dried amorphous SiO2 surface with strained, exposed Si and a free OH density of 1.4 nm⁻², C atom (bonded to 3 H and C; 3.6 Å above the adsorbate-free surface's top heavy atom) of intact adsorbed AlEt3, surface coverage 0.69 nm⁻²; PBEsol ΔSCF on r²SCAN+rVV10 geometries (remark: its lab check passed, but had no case like this; one small patch, and a learned potential made the glass; the surface is metastable, as it has a lower form; at best metastable, as a reacted form is lower); C 1s binding energy (referenced to the vacuum level of the adsorbate-free surface, calibrated to one measured line) 289.53 eV
polar Pca2_1 HfO2(001) slab between the Ti faces of two TiN(111) electrodes shorted together, 8 cation planes thick, rock-salt TiN strained to fit the film, abrupt single-domain model, polarization counted from cubic fluorite, with 1/2 F added for each outermost cation at its top interface, polarized toward the top interface; PBEsol on r²SCAN+rVV10 geometries (remark: not checked against measurements); change in the top electron barrier on going from the stoichiometric to the off-stoichiometric interface -0.44 eV
SiH4* → SiH3* + H* step on an Rh(111) slab with 2.5 Me-amd per nm² already adsorbed, 1.57 nm² cell, Me-amd: N,N'-dimethylacetamidinate; harmonic transition-state theory on optB88-vdW//rev-vdW-DF2 (remark: the same calculation in rev-vdW-DF2 missed its lab check on clean surfaces' barriers; a bond is so stretched that an adsorbate may be little more than its pieces; the path may rise further; only an estimate, as no saddle converged); 300 °C reverse rate constant per site at unit coverages, log10(k/s⁻¹) -8.3
zinc blende GeSi (space group F-43m), Sr dopant on a Si site (SrSi), ordered structure, neutral defect, Sr relaxed off-site, resembling an interstitial–vacancy pair; HSE06 (partly with r²SCAN force constants) + T-matrix (remark: not checked against measurements; rough, as its electronic state depends on the k-points; the real, disordered material conducts heat much less well; rough, as an atom is too loosely held to be harmonic); lowest resonant phonon-scattering frequency, sharp or broad, from the scattering phase shifts 0.90 THz
Cu diffusion in bulk fcc Au; r2SCAN meta-GGA (remark: this method missed its lab check); excess energy of Cu on a substitutional site over the most favorable Cu configuration there 0.00 eV; relative energy of the substitutional Cu–vacancy pair on Au sites, referenced to the most stable Cu state there 0.42 eV
zinc blende aluminum antimonide, Na dopant on an Al site (NaAl), charge state -2; GGA-PBEsol; Na–Sb interatomic distance (4 closest Sb neighbours) 2.81 Å
P on W's site in amorphous Ta40W35Si25, mean over sites; RPBE on r²SCAN geometries (remark: not checked against measurements; a learned potential made the glass; only 2 sites gave a value); site-substitution energy against elemental bulk P and W -0.39 eV
Hf0.5Zr0.5O2, tetragonal, S.G. P42/nmc, 12.5% of cation sites occupied by Ce, Hf14Zr14Ce4O64 SQS supercell, one configuration, matched to the polar phase's (111) plane at +2% biaxial strain, own lowest-energy orientation; HSE06 on r²SCAN+rVV10 geometries (remark: not checked against measurements; the tetragonal cell is distorted, and is tetragonal only on average); highest occupied energy level vs. that of the ferroelectric Pca2_1 film, aligned on the anions -0.10 eV; CBM relative to the polar Pca21 film's CBM, anion-aligned 0.07 eV
atomic Cl on mixed-terminated (Co/Si) CoSi(100) precovered with 3.4 N(CH3)2 species per nm², in-plane cell area 1.17 nm²; rev-vdW-DF2 (remark: this method missed its lab check on clean surfaces); chemisorption or physisorption energy (negative if bound) -3.61 eV; ΔΔE_ads vs. clean surface (positive = weaker binding) -0.16 eV
a shorted capacitor of polar (Pca21) ZrO2 (111) between Co(0001) electrodes, 6 cation planes thick, hcp Co strained to fit the film, abrupt single-domain model, polarization counted from cubic fluorite; r²SCAN+rVV10 (remark: not checked against measurements; an electrode reconstructed); normalized out-of-plane polarization P/P_bulk in the middle of the film 101 %
vapor-phase conversion of MoF5 to Mo(N(CH3)2)F4 by protonolysis with HN(CH3)2 (byproduct HF); ωB97M-V//ωB97X-D3(BJ) (remark: this method missed its lab check on activation energies); activation enthalpy at 298 K relative to the separated reactants on the doublet surface -14.7 kJ/mol
Zn3MgSe4 (space group P-43m), Mo dopant on a Mg site (MoMg), ordered structure, atoms exchanged with the bulk elements; rev-vdW-DF2 with HSE06 band edges (remark: not checked against measurements); formation energy (EF = Eg/2) 4.40 eV; favored charge state for the Fermi level at the gap center 2 e
bare Pd(111) surface, C atom (bonded to H and 2 C, and to Pd of the surface; one of 3 alike) of intact adsorbed pyridine, surface coverage 0.95 nm⁻²; RPBE ΔSCF on r²SCAN+rVV10 geometries (remark: its lab check passed, but had no case like this); C 1s BE (vs. EF, one-point calibration to experiment) 284.23 eV
bare AlN(10-10), surface Al atom (bonded to 3 N, and to O of the adsorbate; level with the adsorbate-free surface's top heavy atom; Al-N 1.78 to 1.87 Å, Al-adsorbate O 1.97 Å) beside intact adsorbed CoCp(CO)2, coverage 1.08 per nm²; r²SCAN ΔSCF on r²SCAN+rVV10 geometries (remark: its lab check passed, but had no case like this; its calibration, in a metal, may not carry over); Al 2p3/2 binding energy (referenced to the vacuum level of the adsorbate-free surface, calibrated to one measured line) 78.10 eV
the reaction Co(EtCp)2(g) + AlCl3(g) + 13/2 H2(g) → CoAl(s) + 7 C2H4(g) + 3 HCl(g); ωB97M(2) with measured sublimation enthalpies and rev-vdW-DF2's formation energy of the solid (remark: the same calculation in ωB97M-V missed its lab check); change in enthalpy on reaction, ΔH, at 298 K 5.27 eV
glassy Nb2O5, reaction Nb-O + H2 → Nb-H + H-O of one molecule with one Nb-O bond, one site selected for a low-lying transition state and product, d(Nb–O) = 1.88 Å, ∠Nb–O–Nb = 99°, attacked Nb with 5 O neighbors, leaving O with 2 Nb; r²SCAN on r²SCAN+rVV10 geometries (remark: not checked against measurements; a learned potential made the glass; the search is unsure in glasses with a metal); encounter complex energy relative to the infinitely separated molecule and glass 0.59 eV
atomic H adsorbed on Al/Rh-terminated RhAl(110) precovered with 7.9 H per nm², 1.01 nm² cell; rev-vdW-DF2; minimum adsorbate–surface H–Rh distance 1.64 Å
a-InGaZnO (In:Ga:Zn = 1:3:6), Zn atom (bonded to 4 O; 1.99 Å from the defect) at an O vacancy (charge 0; the missing O was bonded to 1 Ga and 3 Zn; nearest metals Zn at 1.5 Å, Ga at 1.6 Å, Zn at 2.0 Å, Zn at 2.7 Å and Zn at 3.5 Å); LAK on r²SCAN geometries (remark: such values missed their lab check; a learned potential made the glass); ⁶⁷Zn quadrupole coupling C_Q (eQV_zz/h) -11.0 MHz
the reaction Mo(C6H6)2* → Mo(cyclo[CCHCHCHCHCH])(C6H6)* + H* on Mo(321) precovered with 10.8 NH per nm², 1.67 nm² cell; optB88-vdW//rev-vdW-DF2 (remark: the same calculation in rev-vdW-DF2 missed its lab check on clean surfaces' barriers; an adsorbed state may be short-lived; it may split as it lands); activation barrier relative to the adsorbed reactant 0.69 eV
cubic zinc(II) sulfide, pair made of H at an interstitial site and an Ag dopant on a Zn site (H_{i}–Ag_{Zn}), lowest-energy configuration for each charge state; r2SCAN meta-GGA (remark: not checked against measurements); charge-state +1 relaxation volume, Fermi level pinned to the valence band edge 16.8 Å³; Ω_rel for q = +1 with EF at the conduction-band minimum 26.2 Å³; min. slope of formation energy vs. (001) biaxial tensile strain across orientational variants of the defect, q = +1, EF = VBM -92 meV/%; maximum dE_f/dε over defect orientations for biaxial tensile strain in the (001) plane, q = +1, EF at the VBM -54 meV/%; strain derivative of the defect formation energy for uniaxial stress along [110] (tensile strain positive), charge state +1, EF at the VBM, minimum over defect orientations -62 meV/%; upper limit over orientations of the formation energy vs. tensile strain slope, uniaxial stress along [110], charge +1, Fermi energy at the valence band edge -13 meV/%
grain boundary diffusion of Ga along the Σ5 (210)[001] symmetric tilt grain boundary in fcc Cu; RPBE (remark: the same calculation in r2SCAN missed its lab check); diffusion activation energy along [001], including any defect formation 0.67 eV; diffusion activation energy along [1-20], including any defect formation 0.69 eV
ZB gallium(III) arsenide, pair made of a Si dopant on a Ga site and an As-on-Ga antisite defect (SiGa–AsGa), charge +1, atom: Si with 4 As at 2.32 to 2.40 Å, part of the defect; r2SCAN meta-GGA; ground-state q_Bader(Si) 1.28 e
amorphous In-Ga-Zn oxide (In:Ga:Zn = 1:3:2), O atom (bonded to 1 In and 2 Ga at 1.82 to 2.11 Å), defect-free, quenched sample 6; r²SCAN with semicore states (remark: such values missed their lab check; a learned potential made the glass); ¹⁷O NMR quadrupolar coupling parameter C_Q 4.25 MHz
bare rutile GeO2(110) slab, etch step *OH + *OH → *O + H2O(g) (H2O forming from OH and a neighbouring OH; once the site has reacted with 2 HCl), simulation cell of 1.07 nm²; r²SCAN+rVV10 (remark: sensitive to the slab's thickness; the initial surface may have a lower form); zero-point energy correction to the activation energy -0.14 eV; ZPVE correction to the reaction energy with the products desorbed and separated -0.14 eV